Computed values

At the r2SCAN+rVV10 level, anatase TiO2 with 1 Ge for Ti in 8 formula units (stress-free) (remark: this method missed its lab check; these methods wrongly put other TiO2 phases below rutile) shows an energy relative to the rutile phase of 19.4 meV per formula unit.
According to ωB97M(2)//PBE0-D3(BJ), the gas-phase reaction InMe2(NHtBu) → InMe2 + NHtBu (remark: not checked against measurements) has a bond dissociation enthalpy at 298 K of 303.7 kJ/mol.
According to r²SCAN, B segregated to the (21-31) twin boundary of hcp Ru (solute concentration at the boundary of 1 atom/0.93 nm²) (remark: this method missed its lab check) has a segregation energy from an interstitial site in bulk Ru (negative if bound) (most stable site) of -2.27 eV.
According to ωB97X-D3(BJ), gaseous SnMeI2⁻ (singlet, anion of: diiodo(methyl)tin) has a zero-point energy of 0.996 eV, a lowest harmonic wavenumber of 50 cm-1 and a highest harmonic wavenumber of 3155 cm-1.
At the scalar-relativistic PBE0 level, an isolated neutral C–Ti atom pair (most stable electronic state found, E = 0 for the dissociated atoms) (remark: not checked against measurements) shows an interaction energy (1.4 Å apart) of -2.838 eV.
According to rev-vdW-DF2, Ni(CH3NC(CH3)NCH2)(Me-amd) adsorbed on Al/Ni-terminated NiAl(110) (Me-amd: N,N'-dimethylacetamidinate) has a Ni-C bond length within the adsorbate of 2.02 Å, a longest C-C bond length within the adsorbate of 1.51 Å and a Ni-N bond length within the adsorbate of 1.94 Å.
At the r2SCAN+rVV10 level, a free-standing (001) film of 2 cation layers cut from polar orthorhombic (Pca21) HfO2 (polar axis c, with 2 H2O taken up on each face and 1 × (H⁺ taken off on the positive face and H⁺ added on the negative face) per 26 Å² cell) (remark: the same calculation in HSE06 missed its lab check; sensitive to the arrangement of H; the k-mesh can miss a band edge) shows an ionisation energy (from the bulk band edge, polarization's positive face) of 6.03 eV and an ionisation energy (from the bulk band edge, polarization's negative face) of 6.18 eV.
According to r²SCAN, an O atom (bonded to 1 In and 3 Zn; to 2 In and 2 Zn without the defect; 3.37 Å from the defect) at an O vacancy holding one H (charge -1; as H on metal; the missing O was bonded to 1 In and 2 Zn; nearest metals Zn at 1.8 Å, Zn at 2.0 Å, In at 2.2 Å, In at 3.2 Å and Zn at 3.3 Å) in amorphous In-Zn oxide (In:Zn = 1:2) (remark: such values missed their lab check; a learned potential made the glass; it may ionize in a larger cell; metals trap two of the electrons, and in HSE06 such forms are almost never as stable as charge +1) has a quadrupole coupling C_Q of ¹⁷O of 2.14 MHz and a field-gradient asymmetry η of 0.89.
At the PBEsol level, the band of the symmetric C-H stretch of CH3 bonded to N (6 modes per cell) at the reacting site after the step O-H* + Hf(NMe2)4 → O-Hf(NMe2)3* + HNMe2 on Ge(100)-(2×1) with 0.5 ML OH and 0.5 ML H (one of each on every dimer, OH all on one side of the row) (1.3 nm² surface cell) (remark: the product may have lower forms) shows a mean length of the stretching bonds of 1.111 Å.
At the harmonic transition-state theory on rev-vdW-DF2 level, SiCl2OCH(CH2N(CH3)2)(CH3)* → dmap* + SiCl2* on Si-terminated NiSi2(111) (dmap: 1-dimethylamino-2-propoxide) (remark: this method missed its lab check on barriers) shows a log10 of the forward rate constant in s⁻¹ (200 °C) of 6.2, a log10 of the forward rate constant in s⁻¹ (300 °C) of 7.3, a log10 of the forward rate constant in s⁻¹ (400 °C) of 8.1 and a log10 of the backward rate constant in s⁻¹ (300 °C, per site at unit coverages) of 8.9.
According to RPBE//rev-vdW-DF2, the surface reaction Rh(cyclo[C(CHCH3)CHCHCHCH])_ads → Rh_ads + cyclo[C(CHCH3)CHCHCHCH]_ads on Rh(111) has an activation barrier from the adsorbed reactant of 0.44 eV.
According to PBEsol, (Be, Si)-codoped w-AlN with Be on 16.7% and Si on 16.7% of cation sites (zero pressure, one Al32Be8Si8N48 SQS) (remark: not checked against measurements) has a lattice constant a of 3.045 Å and a lattice constant c of 4.879 Å.
At the RPBE level, a pseudomorphic Zn overlayer on V(110) (remark: the same calculation in r2SCAN+rVV10 missed its lab check on wetting) shows an energy per atom to add monolayer 1 from the unstrained bulk metal (negative if it wets) of -0.60 eV, an energy per atom to add monolayer 2 from the unstrained bulk metal of -0.10 eV, an energy per atom to add monolayer 3 from the unstrained bulk metal of 0.01 eV, a change in surface energy from the first monolayer, against the bulk metal of -1.48 J/m² and a binding energy per atom of the first monolayer against free atoms (positive if bound) of 1.34 eV.
At the HSE06 ΔSCF on r2SCAN+rVV10 geometries level, an F atom (bonded to 2 Zr of the surface) of reacted NF3 (split into NO (with O from the slab, with no bond to the surface) and 3 × F (on Zr)) on bare, unpassivated (-111) surface of the monoclinic polymorph of ZrO2 (adsorbed at an areal density of 0.75/nm²) (remark: its lab check passed, but had no case like this; other products may be lower) shows a core-level F 1s binding energy (from the vacuum level of the adsorbate-free surface, calibrated to one measured line) of 690.11 eV.
According to r²SCAN, Ni at the coincidence interface of Ir(111) with Ti-terminated TiN(111) (one solute atom per 1.02 nm², matched at 16:13 surface cells, rotated by 13.9°, TiN strained by 0.8% and 0.8%) (remark: not checked against measurements; an idealized interface, with no sites tried inside the TiN; the conductor would break within itself first) has a free-surface segregation energy from a substitutional site in bulk Ir (negative if bound) (solute on the Ir fracture surface) of -0.27 eV.
According to transition-state theory on optB88-vdW//r2SCAN+rVV10 (no better than guessing on published processes), the initial uptake of (cyclopentadienyl)tris(dimethylamido)hafnium after the inhibitor pivalic acid (100 Pa; a layer with a one-molecule gap in each cell wherever it stays) on clean copper (111) versus OH-terminated amorphous SiO2 (4.1 OH/nm²) (precursor gas at 10 Pa) (remark: r2SCAN+rVV10 missed its lab check on sticking probabilities; first steps on ideal surfaces, not a film's selectivity; one patch of a glass that a learned potential made; the limits are for a further step that takes 1 s or no time; the slab has a lower form; this approach missed its lab check on selectivity; uptake on Cu(111) is rough; uptake on SiO2 is rough) has a lower limit of log10 of the uptake rate on Cu(111) over that on SiO2 (150 °C) of -10.0 and a upper limit of log10 of the uptake rate on Cu(111) over that on SiO2 (150 °C) of 0.0.
At the DD-r2SCAN level, a defect pair of C incorporated on the O sublattice and Ti incorporated on the Ga sublattice (CO–TiGa) in monoclinic Ga2O3 (most stable geometry for each charge state) (remark: its two charges lie on unlike sites or axes; not checked against measurements) shows a transition level above valence band (+1/-1) of 3.94 eV, a pressure coefficient of the transition level's height above the valence band (+1/-1) of 11 meV/GPa and a pressure coefficient of the transition level's depth below the conduction band (+1/-1) of 34 meV/GPa.
At the r2SCAN + SOC level, hexagonal Y5Ge3 (space group P63/mcm) (structure optimized with r2SCAN) shows a ballistic conductance per area (across the (0001) plane) of 0.199 ×10¹⁵ S/m², a ballistic conductance per area (across the (10-10) plane) of 0.150 ×10¹⁵ S/m², a ballistic conductance per area (across the (11-20) plane) of 0.150 ×10¹⁵ S/m² and a ballistic conductance per area (across the (10-11) plane) of 0.188 ×10¹⁵ S/m².
At the optB88-vdW//rev-vdW-DF2 level, the reaction 3 Ir(Me-amd)(CO)2(g) + 10 SiH2I2(g) → Ir3Si5(s) + 5 SiI4(g) + 3 CH3CHNCH3(g) + 3 CH2NH(g) + 6 CO(g) + 17/2 H2(g) (Me-amd: N,N'-dimethylacetamidinate) (remark: this method missed its lab check, putting depositions too far uphill) shows an electronic reaction energy of 1.64 eV, a reaction free energy with each gas at 1 bar (200 °C) of -5.81 eV, a reaction free energy with each gas at 1 bar (300 °C) of -7.20 eV and a reaction free energy with each gas at 1 bar (400 °C) of -8.60 eV.
At the RPBE//r2SCAN+rVV10 level, the reaction Zn(CH3CN)* + CH3CN(g) → Zn(CH3CN)2* at a top Zn atom (originally bonded to 4 F and 1 O) on fluorinated wurtzite ZnO(10-10), with 11.9 F per nm² (1.34 nm² cell) (remark: not checked against measurements; the surface is metastable, as it has a lower form) shows a reaction energy of the ligand's uptake of 0.22 eV.
At the ωB97X-D3(BJ) level, gaseous SiBr3I⁺ (doublet, cation of: tribromoiodosilane) shows a shortest Si-Br distance (center to ligand) of 2.131 Å, a longest Si-Br distance (center to ligand) of 2.209 Å, a Si-I distance of 2.475 Å, a smallest Br-Si-Br angle of 114 degrees, a largest Br-Si-Br angle of 117 degrees and a smallest Br-Si-I angle of 82 degrees.
At the r²SCAN level, the Σ3 (112) symmetric tilt grain boundary about the [1-10] axis in CsCl-type RuAl, with Cl substituting for Al (with 1.15 solute atoms per square nanometre) shows a shortest Cl-Ru distance of 2.32 Å, a shortest Cl-Al distance of 2.81 Å, a Bader charge of the Cl solute of -0.57 e and an expansion normal to the boundary, relative to the clean one of 0.02 Å.
At the B3LYP-D4/C-PCM level, the second transition state for NH3-assisted hydrolysis of the Si–Ge bond in the SiGe cluster model Si(GeH3)(OH)2-GeH3 in aqueous solution (3 further explicit waters, etchant at 1 mol/L, associative path; at this point: Si-Ge breaks and H transfer) shows a Si-Ge distance (bond to the leaving group) of 2.568 Å and a magnitude of the imaginary frequency of 472 cm-1.
According to HSE06 on r2SCAN geometries, the metal with the most spin at an O vacancy holding two H (charge +1; with a neutral H atom or a hole on O) in amorphous InGaZnO4 (remark: not checked against measurements; a learned potential made the glass; the isotropic part lacks core polarization; such forms are almost never the stable ones; some sites aren't minima in HSE06; most sites ionize in HSE06) has an isotropic ⁶⁷Zn hyperfine coupling (mean over 5 sites where that is Zn) of -63.0 MHz, an isotropic ⁶⁷Zn hyperfine coupling (lowest of 5 sites where that is Zn) of -86.0 MHz, an isotropic ⁶⁷Zn hyperfine coupling (highest of 5 sites where that is Zn) of -48.0 MHz and a scatter (1σ) of the isotropic ⁶⁷Zn hyperfine coupling (over 5 sites where that is Zn) of 15 MHz.
At the r2SCAN+rVV10 level, a pseudomorphic Zn overlayer on Ir(100) (3 ML) shows a work function of 4.60 eV, a shortest distance from the first layer to substrate Ir of 2.66 Å, a Bader charge per atom of the first layer of 0.30 e and a magnitude of the top layer's Hirshfeld spin moment per atom of 0.00 μB.
According to ωB97M-V/SMD//B3LYP-D4, the third intermediate in the aqueous cleavage of the Si-N bond of Si(NH2)2F-NHSiH3 (a cluster model of silicon nitride) by HF2⁻ (6 further explicit waters, etchant at 1 mol/L, associative path; at this point: adduct) has a Si-N Wiberg bond order (bond to the leaving group) of 0.53, an intrinsic atomic orbital charge on the central Si of 1.84 e and an intrinsic atomic orbital charge on the leaving N of -0.96 e.
At the r2SCAN + Boltzmann transport with a constant mean free path level, orthorhombic AlPtLu (space group Pnma) (at the r2SCAN equilibrium geometry, lattice constants ordered b < a < c) (remark: not checked against measurements) shows a transverse orbital magnetoresistance Δρ/ρ (averaged over three axes, with field times mean free path at 100 T nm) of 1.8 %, a transverse orbital magnetoresistance Δρ/ρ (averaged over three axes, with field times mean free path at 1000 T nm) of 41 %, a longitudinal orbital magnetoresistance Δρ/ρ (averaged over three axes, with field times mean free path at 100 T nm) of 0.62 % and a longitudinal orbital magnetoresistance Δρ/ρ (averaged over three axes, with field times mean free path at 1000 T nm) of 9.8 %.
At the r²SCAN level, W in an interstitial position (W_i) in trigonal Al3Ni2 (space group P-3m1) (remark: not checked against measurements) shows a formation energy relative to that of W's most stable site (extreme Ni-rich limit, where a native defect costs no energy) of 0.00 eV, a formation energy relative to that of W's most stable site (extreme Al-rich limit, where a native defect costs no energy) of 0.00 eV and a formation energy relative to that of W's most stable site (chemical potentials midway between their two extremes) of 0.00 eV.
According to ωB97M-V/SMD//B3LYP-D4, the second transition state in the aqueous cleavage of the Si-N bond of SiH3-NHSiH3 (a cluster model of hydrogen-rich nitride or polysilazane) by OH⁻ (3 further explicit waters, etchant at 1 mol/L, associative path; at this point: Si-N breaks and H transfer) has a Si-N Wiberg bond order (bond to the leaving group) of 0.45, an intrinsic atomic orbital charge on the central Si of 0.99 e and an intrinsic atomic orbital charge on the leaving N of -1.07 e.
At the HSE06-D3(BJ)//r2SCAN+rVV10 level, the reaction O-H* + Ru(EtCp)(dmpd) → O-Ru(dmpd)* + EtCpH (Ru(EtCp)(dmpd) = (2,4-dimethylpentadienyl)(ethylcyclopentadienyl)ruthenium) on amorphous Al2O3 surface with an OH density of 7.2 nm⁻² (surface cell area 1.11 nm²) (remark: not checked against measurements; one patch of a glass that a learned potential made; the slab has a lower form) shows a reaction energy (from the separated reactants to the adsorbed products) of 0.39 eV, a reaction energy (from the separated reactants to the separated products) of 1.56 eV and a desorption energy of the gaseous product of 1.17 eV.
According to LDA, (Zn + Ta)-doped rutile TiO2 (12-f.u. cell, Ti sites substituted with 2 Zn and 4 Ta) (lowest arrangement found, stress-free, space group Cmm2, the ideal rutile cell's axes a ≤ b, single domain at 0 K and fixed strain) (remark: the same calculation in r2SCAN+rVV10 missed its lab check; undoped rutile TiO2 comes out much too soft) has a mean static permittivity of 64.7, a static permittivity along a of 72.5, a static permittivity along b of 72.5 and a static permittivity along c of 49.1.
At the PBEsol (partly with r2SCAN force constants) + T-matrix and Boltzmann transport level, Mn incorporated on the Si sublattice (MnSi) in zinc blende GeSi (space group F-43m) (ordered supercell, q = 0, 3 unpaired spins) (remark: the same calculation in r2SCAN missed its lab check; leaves out scattering by the defect's spin or reorientation; rough, as its electronic state depends on the k-points; the real, disordered material conducts heat much less well) shows a threshold defect concentration (lowering the lattice thermal conductivity at 300 K by 10%) of 5.6e+17 cm⁻³ and a threshold defect concentration (lowering the lattice thermal conductivity at 300 K by 50%) of 1.4e+19 cm⁻³.